Simulation summary

Task: estimate the r2SCAN molecular dynamics result for the recoil ejection of GeH2 from the surface of Si0.5Ge0.5(100)-(2×1):H surface (initially one H per dimer atom) with HF added at a coverage of 0.8 nm⁻² (kick along the outward normal to the group GeH2 as a whole, which has 1 Ge-Si and 1 Ge-Ge bonds to the surface and whose Ge lies 1.38 Å below the highest atom, 1.22 nm² cell at 0 K, one trajectory after a recoil of 5.391 eV).
Answer: net rise of the GeH2 over the first 14.8 fs 0.54 Å, net rise of the GeH2 over the first 29.8 fs 1.01 Å, net rise of the GeH2 over the first 50.8 fs 1.51 Å, net rise of the GeH2 over the first 85.3 fs 2.01 Å, net rise of the GeH2 over the first 154.3 fs 2.51 Å and net rise of the GeH2 over the first 289.3 fs 3 Å

Q: What does r2SCAN+rVV10 give for the reaction Si2H6(g) + H* → Si2H5* + H2(g) (exchange with a surface group; the molecule's Si atom gives one of its own H atoms to the leaving group, and takes the surface's) at a surface Si atom at a step's edge on H-terminated Si(001)-(2×1) with nonrebonded SB steps (lateral cell area of 4.73 nm²)?
A: The zero-point energy correction to the activation energy from the adsorbed state is -0.11 eV, the zero-point energy correction to the transition-state energy relative to the separated reactants is -0.08 eV, the ZPE correction to the adsorption energy of the unreacted adsorbed state is 0.03 eV and the change in zero-point energy from the separated reactants to the separated products is -0.10 eV.

Q: What does B3LYP-D4/C-PCM give for the first transition state in the aqueous cleavage of the Ga-N bond of Ga(OH)2(H2O)-NHGa(OH)2(H2O) (a cluster model of GaN) by oxalic acid (3 further explicit waters, etchant at 1 mol/L, a path on which the metal first binds the new group; at this point: Ga-O forms) (remark: the vibrations don't confirm a saddle)?
A: The Ga(central)–N(leaving) bond length is 1.941 Å, the magnitude of the unstable-mode frequency is 29 1/cm, the interatomic distance r(Ga-O) for the developing bond is 2.973 Å and the angle of the bond being formed to the leaving-group bond is 66 °.

Task: estimate the r2SCAN result for Ir on Ga's site in InGaZnO4 in P2/m (with its cations ordered, in its lowest form at each charge) (remark: the supercell may bias an open shell's anisotropy; not checked against measurements).
Answer: lowest principal value of the elastic dipole tensor for q = +1, E_F = E_VBM (positive = expansive) 4.2 eV, P_2 (principal elastic dipole components ordered P_1 ≤ P_2 ≤ P_3, positive = expansive), q = +1, E_F = E_VBM 8.5 eV and maximum principal elastic dipole, charge +1, E_F − E_VBM = 0 (positive for expansion) 9.7 eV

Task: estimate the scalar-relativistic CCSD(T) result for an isolated pair of neutral P and W atoms (lowest electronic state found, relative to the separate atoms) (remark: not checked against measurements; lacks spin-orbit coupling, which matters here; less sure, as one determinant describes the pair poorly).
Answer: pair potential V(r) at r = 1.1 Å 76.93 eV

Q: What does transition-state theory on r2SCAN+rVV10 give for the reaction Ru(tmm)(CO)3 → C7H5O3Ru* + H* (by C-H scission; Ru(tmm)(CO)3 = tricarbonyl(trimethylenemethane)ruthenium) at a full inhibitor layer of acetylacetone (enol) (bound by Hacac → C5H7O2* + ½ H2; 2.7 per nm²), less one molecule per cell, on clean Co(0001) (at a gas pressure of 10 Pa, in a 1.47 nm² simulation cell) (remark: not checked against measurements; an unconfirmed saddle; no path to this product was searched; the inhibitors move aside, over an unknown barrier; with estimated vibrations)?
A: The base-10 logarithm of the reverse rate coefficient in s⁻¹ at 250 °C is 9.1.

Q: What does r2SCAN give for an O atom (bonded to 3 In; 2.84 Å from the defect) at an O vacancy holding two H (charge 0; as two H on metals; the missing O was bonded to 3 In and 1 Zn; nearest metals In at 2.1 Å, In at 2.2 Å, Zn at 2.3 Å, In at 3.1 Å and In at 3.2 Å) in amorphous In-Ga-Zn oxide (In:Ga:Zn = 10:1:1) (remark: not checked against measurements; a learned potential made the glass; with the core hole its sign may differ)?
A: The initial-state O 1s core-level shift (CLS) from the mean O binding energy in the defect-free film is -0.30 eV and the initial-state O 1s core-level binding energy shift relative to the same atom in the defect-free structure is -0.30 eV.

Task: estimate the r2SCAN+rVV10 result for the band of the Mo-Cl stretch of Cl bonded to Mo (2 modes per cell) at the reacting site after the step O-H* + MoCl5 → O-MoCl4* + HCl on hydroxylated α-Al2O3(0001), with 15.3 bridging OH per nm² (1.4 nm² cell) (remark: such values missed their lab check in r2SCAN+rVV10; the product may have lower forms; less sure, as it couples to atoms that were held).
Answer: harmonic wave number of the lowest-energy mode in the band 348 1/cm and harmonic vibrational frequency of the band's highest mode 366 1/cm

Q: What does HSE06 give for a carbon-on-oxygen substitution in baddeleyite (zirconium(IV) oxide) (charge -1, spin 1/2, on the O site with 4 Zr at a mean 2.21 Å, about C1 symmetry, nucleus: O with 4 Zr at 2.16 to 2.25 Å, 2.69 Å from the atom with the most spin) (remark: this charge is never the stable one)?
A: The site-projected net spin of p character (PAW sphere) is 0.022 electrons.

Q: What does r2SCAN+rVV10 on rescaled rev-vdW-DF2 geometries give for B diffusion into the Cu(111) surface (B coverage 2.0 atoms/nm², from the most stable surface site to the most stable subsurface site up to 2.15 Å deep) (remark: not checked against measurements)?
A: The energy barrier for the entire pathway, neglecting zero-point vibrational energy is 0.40 eV.

Task: estimate the LDA result for Sc-doped polar orthorhombic HfO2 (Pca2₁) with Sc on 12.5% of cation sites and charge-compensating vacancies on 3.12% of O sites (zero external stress, one special quasi-random Hf28Sc4O62 cell, domain-wall-free switching with interchange of the spacer and polar layers) (remark: the same calculation in r2SCAN+rVV10 missed its lab check; real films switch at far lower fields).
Answer: intrinsic E_c from the steepest slope of the path (forward) 11.3 MV/cm and intrinsic E_c from the steepest slope of the path (backward) 11.3 MV/cm

Q: What does r2SCAN give for Al replacing Si at the Σ5 (310) symmetric tilt boundary about [001] in fluorite-structured CoSi2 (on a Si site at a distance of 1.1 Å from the grain boundary plane, 1 solute atom per 0.89 nm² of boundary) (remark: not checked against measurements)?
A: The E_seg relative to a substitutional site in bulk CoSi2 (negative if bound) is -0.34 eV.